| Crystal | Symmetry | Functional | Result |
|---|---|---|---|
| tetragonal Ru5Al4Sn | P4/mmm, #123 | r²SCAN | avg. Bader vol. (Ru) 20.8 Å3; avg. Bader vol. (Al) 5.2 Å3; avg. Bader vol. (Sn) 14.1 Å3 |
| monoclinic La5Ni5Zn2 | C2/m, #12 | r²SCAN | avg. Bader vol. (La) 23.6 Å3; avg. Bader vol. (Ni) 21.0 Å3; avg. Bader vol. (Zn) 19.1 Å3 |
| monoclinic Er3Ni19B10 | C2/m, #12 | r²SCAN | avg. Bader vol. (Er) 13.5 Å3; avg. Bader vol. (Ni) 10.7 Å3; avg. Bader vol. (B) 7.7 Å3 |
| triclinic C16H20F12O4 | P-1, #2 | r²SCAN+rVV10 | avg. Bader vol. (C) 6.2 Å3; avg. Bader vol. (H) 6.4 Å3; avg. Bader vol. (O) 12.7 Å3; avg. Bader vol. (F) 14.6 Å3 |
| tetragonal Sr2ScPt4Zn3 | P-4m2, #115 | r²SCAN | avg. Bader vol. (Sr) 18.1 Å3; avg. Bader vol. (Sc) 11.6 Å3; avg. Bader vol. (Pt) 27.2 Å3; avg. Bader vol. (Zn) 15.0 Å3 |
| monoclinic KSF5 | Cc, #9 | r²SCAN | avg. Bader vol. (K) 20.0 Å3; avg. Bader vol. (S) 11.1 Å3; avg. Bader vol. (F) 15.2 Å3 |
| triclinic C14H20N2NiO8S2 | P-1, #2 | r²SCAN+rVV10 | avg. Bader vol. (N) 12.0 Å3; avg. Bader vol. (H) 4.3 Å3; avg. Bader vol. (Ni) 8.9 Å3; avg. Bader vol. (C) 9.0 Å3; avg. Bader vol. (O) 16.3 Å3; avg. Bader vol. (S) 24.4 Å3 |
| orthorhombic Ca3Cu6Sn5 | Immm, #71 | r²SCAN | avg. Bader vol. (Ca) 14.1 Å3; avg. Bader vol. (Cu) 16.4 Å3; avg. Bader vol. (Sn) 27.5 Å3 |
| orthorhombic ZrW2O8 | Pmn21, #31 | r²SCAN | avg. Bader vol. (Zr) 10.2 Å3; avg. Bader vol. (W) 11.3 Å3; avg. Bader vol. (O) 18.0 Å3 |
| monoclinic Mn3O2(BO3) | P2/m, #10 | r²SCAN+U | avg. Bader vol. (Mn) 9.1 Å3; avg. Bader vol. (B) 1.6 Å3; avg. Bader vol. (O) 12.8 Å3 |
| tetragonal Ti2AlSn | P4/mmm, #123 | r²SCAN | avg. Bader vol. (Ti) 13.2 Å3; avg. Bader vol. (Al) 16.6 Å3; avg. Bader vol. (Sn) 27.1 Å3 |
| orthorhombic YbBiGeO5 | Pbca, #61 | r²SCAN | avg. Bader vol. (Yb) 12.2 Å3; avg. Bader vol. (Bi) 20.1 Å3; avg. Bader vol. (Ge) 7.7 Å3; avg. Bader vol. (O) 14.1 Å3 |